Computed values

Crystal & System & Method & Remark & net atomic charge on Xe (Bader) [e] & Maximum host-atom displacement [Å] & Glass-network distortion energy ΔE_dist [eV] \\
\hline
a-SiO2 & one Xe atom, most favorable site in one cell, center to nearest glass atom 3.54 Å before insertion, shortest contact after insertion 3.58 Å for Xe–O, no thermal motion & r²SCAN+rVV10 & a learned potential made the glass & 0.03 & 0.04 & 0.00 \\